tetragonal CdInAlSe<sub>4</sub> (I-4), sulfur at the selenium position, 1 in 20 / PET-OMat-S (machine-learned potential) / substitution energy E<sub>sub</sub>: -0.2 eV